Q: What does PBEsol give for Ga_{Ge} (site 1 of 2) in Mn₆Ni₁₆Ge₇ (Fm3̄m) (1 in 7)?
A: The lattice constant a is 11.18 Å, the average distance from the impurity site to the 8 nearest atoms is 2.304 Å and the relative change in volume per atom is 0.082 %.

Q: What does PBE give for Ag_{Zn} (site 2 of 3) in CdZn₃O₄ (Pm) (under -1.5% of biaxial strain in the (001) plane (on the ordered crystal's own axes), 1 in 12)?
A: The lattice constant a is 5.370 Å, the b lattice parameter is 3.305 Å, the cell length c is 5.979 Å, the average distance from the impurity site to the 4 nearest atoms is 2.205 Å and the relative change in volume per atom is 0.427 %.

Task: estimate the PBEsol result for a two-dimensional (2D) nanosheet of Ti₃SnSe₈.
Answer: lattice constant a 7.182 Å and vertical distance between the top and bottom atoms 3.120 Å

Experimentally, GeTe (Fm-3m) has a = 6 Å (cubic rock-salt) and a density of 6.16 g/cm³ (cubic, 298 K).
Task: estimate the PBEsol result for cubic germanium(II) telluride.
Answer: lattice constant a 5.892 Å, density 6.504 g cm⁻³, mean nearest-neighbor separation 2.946 Å and shortest interatomic distance 2.946 Å

Q: What does PBEsol give for W_{Ta} in ZrTaC₂ (R3̄m) (6.25% W)?
A: The lattice constant a is 3.207 Å, the cell length c is 15.79 Å, the average distance from the impurity site to the 6 nearest atoms is 2.229 Å and the relative change in volume per atom is -0.231 %.

Task: estimate the PBE result for BaSrF₄ (R3̄m).
Answer: lattice constant a 4.300 Å and cell length c 20.99 Å

Q: What does PBE give for ZrW2TiC4 (C2/m)?
A: The lattice constant a is 10.43 Å, the b lattice parameter is 3.117 Å, the cell length c is 5.467 Å, the density is 10.52 g cm⁻³, the mean nearest-neighbor separation is 2.163 Å and the β angle of the conventional unit cell is 99.76 degrees.

Task: estimate the r2SCAN result for NiCu2 (Immm).
Answer: lattice constant a 2.497 Å, b lattice parameter 3.534 Å and cell length c 7.499 Å

Task: estimate the PBEsol result for Br substituting for S in MgCdSSe (R3m) (1 in 7).
Answer: lattice constant a 4.218 Å, cell length c 20.37 Å, average distance from the impurity site to the 4 nearest atoms 2.823 Å and relative change in volume per atom 3.107 %

Q: What does PBE give for SnSi₄C₃Ge₂ (Cm)?
A: The lattice constant a is 13.00 Å, the b lattice parameter is 3.197 Å and the cell length c is 9.284 Å.

Q: What does rVV10 give for Pb_{Sb} (site 1 of 2) in Sb₄Se₃Te₃ (P1̄) (1 in 12)?
A: The lattice constant a is 4.262 Å, the b lattice parameter is 7.368 Å, the cell length c is 10.28 Å, the average distance from the impurity site to the 6 nearest atoms is 3.179 Å and the relative change in volume per atom is 0.292 %.

Q: What does r2SCAN give for N_{C} (next to 1 Nb and 3 Si) in NbSi₂C₃ (P3m1) (1 in 12)?
A: The lattice constant a is 3.138 Å, the cell length c is 8.120 Å, the average distance from the impurity site to the 4 nearest atoms is 1.984 Å and the relative change in volume per atom is -0.873 %.